DFT results

[hybrid DFT (HSE06)] Cu4P3Se4 (P-1), S substituting for P (site 2 of 3), 1 in 12: computed E_gap (HOMO-LUMO) = 1.063 eV, total spin moment per cell = 1 Bohr magnetons, largest atomic spin magnetic moment = 0.437 Bohr magnetons
[PET-MAD-S 1.6 (machine-learned potential)] monoclinic Cu4SiGeTe6 (Cm, No. 8): volume per atom = 26.5 Å³ per atom
[DFT-PBEsol] orthorhombic Nb5Ge3 (Fmmm, No. 69), Be substitutional on Ge (10-fold site), 1 out of 12: substitution energy = 1.54 eV
[hybrid DFT (HSE06)] ZrPdAs (P63/mmc), Hf substituting for Zr (site 1 of 2), 1 in 16: computed E_gap (HOMO-LUMO) = 0.132 eV
[DFT-PBEsol] pyrite-type PtN2, Mn substitutional on Pt, 1 out of 16: computed largest Eg near the Fermi energy = 0.332 eV, computed E_gap (HOMO-LUMO) = 0.332 eV
[hybrid DFT (HSE06)] trigonal Ba3HfSn2O9 (P-3m1, No. 164), vanadium substitutional on Sn, 1 out of 6 (remark: doubtful): computed largest Eg near the Fermi energy = 2.932 eV
[optB86b-vdW] TiTaCo2Al4 (Pmm2), neutral Co-on-Ta antisite, 32-atom cell, from the pure elements (remark: doubtful: it includes the strain energy of another functional's geometry): ΔEf = -0.41 eV
[DFT (r2SCAN)] trigonal CaMg5As4 (P-3m1, No. 164): CBM effective mass = 0.38 m_e
[HISS] orthorhombic URuB4 (010) surface (Cmmm, No. 65), 4.7 Å thick: N(E) within ~0.2 eV of EF = 0.226 states/eV per atom
[DFT (r2SCAN)] cubic Fe3Ge (Fm-3m, No. 225), Al substitutional on Ge, 1 out of 8: N(E) within ~0.4 eV of EF = 0.789 states/eV per atom, spin polarisation of the electronic states near the Fermi level = -52.23 %, total spin moment per cell = 57.22 Bohr magnetons, largest atomic spin magnetic moment = 2.708 Bohr magnetons
[rev-vdW-DF2] La2Cu4GeSbP2 (I212121): N(E) within ~0.4 eV of EF = 0.232 states/eV per atom
[DFT (r2SCAN)] SrCaMg4O6 (C2/m): E_form = -2.96 eV/atom
[hybrid DFT (HSE06)] tetragonal Zr2Pd9Al (P4/mmm, No. 123): N(E) within ~0.4 eV of EF = 0.169 states/eV per atom
[hybrid DFT (HSE06)] CsPSSe2 (Immm), (110) surface, 17.0 Å film: mean nearest-neighbor separation = 2.461 angstrom, geometric slab thickness excluding atomic radii = 14.59 angstrom, minimum distance between any two atoms = 2.125 angstrom
[hybrid DFT (HSE06)] tetragonal Ag3Cu2NiSn2 (P-4m2, No. 115): N(E) within ~0.4 eV of EF = 0.260 states/eV per atom
[BLYP] zinc blende MgTe, P substitutional on Te, 1 out of 16 (remark: doubtful: it includes the strain energy of another functional's geometry): substitution energy = 1.97 eV
[SOGGA] monoclinic Li4Nb4SO7 (Cm, No. 8) (remark: doubtful: it includes the strain energy of another functional's geometry): E_form = -2.28 eV/atom
[hybrid DFT (HSE06)] orthorhombic MoP2 (Cmc21, No. 36), Br substitutional on P (4-fold site), 1 out of 24: substitution energy = 2.71 eV
[HSEsol] Sr2As (I4/mmm), (100) surface, 4.8 Å film: ionisation energy = 2.19 eV
[r2SCAN+D3(BJ)] ZrTiSe4 (P2/m), Al substituting for Ti, 1 in 4: N(E) within ~0.4 eV of EF = 0.209 states/eV per atom
[r2SCAN+D3(BJ)] monoclinic InGa3Se3S (Pm, No. 6), atomically thin sheet, N = 2 layers (remark: doubtful): ionisation energy = 5.93 eV
[hybrid DFT (HSE06)] tetragonal Sc2HfGe2 (100) surface (P4/mbm, No. 127), 10.7 Å thick: N(E) within ~0.2 eV of EF = 0.799 states/eV per atom
[HISS] Fe6Ga (R-3m): N(E) within ~0.2 eV of EF = 0.243 states/eV per atom, spin polarisation of the electronic states near the Fermi level = -8.43 %, largest atomic spin magnetic moment = 3.038 Bohr magnetons
[r2SCAN+D3(BJ)-ATM] orthorhombic Ag3CuIn (100) surface (Pnma, No. 62), 10.5 Å thick: workfunction = 4.24 eV